{"compound": "trigonal FrRbAg₂Te₂", "space_group": "P-3m1", "system": "on the lattice of FrKAg2Te2", "method": "DFT-r2SCAN", "computed E_gap [eV]": 0.9}
{"compound": "tetragonal NaCaAsO₄", "space_group": "I-4", "method": "DFT-PBEsol", "formation energy [eV/atom]": -2.0}
{"compound": "tetragonal Bi₂OS₂", "space_group": "P4/nmm", "method": "DFT (LDA)", "remark": "without LO-TO splitting", "highest phonon wavenumber at q = 0 (without LO–TO splitting) [cm-1]": 477}
{"compound": "rhombohedral CsN₃", "space_group": "R-3m", "method": "DFT-PBEsol", "Voigt–Reuss–Hill shear modulus [GPa]": 2.84, "modulus of elasticity (Hill average) [GPa]": 7.98, "elastic modulus C11 [GPa]": 16.54, "elastic modulus C12 [GPa]": 9.26, "elastic modulus C13 [GPa]": 12.55}
{"compound": "orthorhombic LaAu₂ZnGa", "space_group": "F222", "method": "DFT-r2SCAN", "average volume per atom [Å3/atom]": 21}
{"compound": "Y2ScInN4", "space_group": "Cmmm", "system": "at 4 GPa", "method": "DFT (LDA)", "computed E_gap [eV]": 0.7}
{"compound": "orthorhombic In₃BP₂Sb₂", "space_group": "Pmm2", "method": "DFT-PBEsol", "average volume per atom [Å3/atom]": 25}
{"compound": "rhombohedral NiPtF₆", "space_group": "R-3", "system": "-1.5% biaxial strain in the (10-10) plane", "method": "DFT-PBEsol", "remark": "without LO-TO splitting", "highest phonon wavenumber at q = 0 (without LO–TO splitting) [cm-1]": 565}
{"compound": "trigonal HfTi₄S₃Se₇", "space_group": "P3m1", "system": "on the lattice of HfSn4S3Se7", "method": "r²SCAN+D3(BJ)", "average nearest-neighbor distance [Å]": 2.574, "average distance from the Ti site to its 6 nearest neighbors [Å]": 2.569}
{"compound": "orthorhombic Ta₂Ru", "space_group": "Fmmm", "method": "PBEsol+DMFT", "largest lasting magnetic moment of any d shell in the paramagnetic regime [Bohr magnetons]": 0.166, "largest unscreened (instantaneous) d-shell local moment [Bohr magnetons]": 1.518, "effective mass enhancement": 1.126}
{"compound": "BiSeI", "space_group": "C2/m", "method": "MS-PBEl", "directionally averaged hole effective mass (harmonic mean) [m_e]": 0.774}
{"compound": "orthorhombic Li₂MgCl₂Br₂", "space_group": "Cmmm", "method": "DFT-r2SCAN", "remark": "doubtful", "directionally averaged hole effective mass (harmonic mean) [m_e]": 0.935}
{"compound": "trigonal InGa₃P₃As", "space_group": "P3m1", "method": "DFT-PBEsol", "average volume per atom [Å3/atom]": 22}
{"compound": "cubic Ag₃Cu", "space_group": "Pm-3m", "method": "rev-vdW-DF2", "lowest zone-center optical phonon frequency (negative if imaginary) [cm-1]": 110.1}
{"compound": "cubic ScHfIrRh", "space_group": "F-43m", "method": "DFT-HSE06", "formation energy [eV/atom]": -1.2}
{"compound": "orthorhombic W₂Ti", "space_group": "Cmmm", "method": "r²SCAN+D3(BJ)", "computed E_gap [eV]": 0.0}